Calculated properties

crystal & space group & case & functional & remark & result \\
\hline
KReCl5F & I4mm & - & r²SCAN & - & D_calc 2.348 g/cm^3; mean nearest-neighbor separation 2.240 Å; a-axis length 7.094 Å; unit-cell edge length c 11.85 Å; average F nearest-neighbor distance 1.945 Å; average Cl nearest-neighbor distance 2.308 Å \\
FeCo3 & R-3m & - & HISS & - & electronic density of states near the Fermi level (within about 0.2 eV) 0.277 states/eV per atom; spin polarization near E_F -33.52 %; maximum atom-resolved spin moment 3.209 Bohr magnetons \\
wolframite InTaO4 & P2/c & Ge substituting for In, 1 in 4 & vdW-DF & doubtful: the moment doesn't fit the electron count, so bands are partly filled on this k-mesh & net spin magnetization integrated over the cell 0.500 Bohr magnetons; maximum atom-resolved spin moment 0.169 Bohr magnetons \\
zinc-blende GaN & F-43m & Cl-for-N substitution (Cl_N), 1-in-16 replacement & PBEsol & doubtful & net spin magnetization integrated over the cell 0.367 Bohr magnetons; maximum atom-resolved spin moment 0.017 Bohr magnetons \\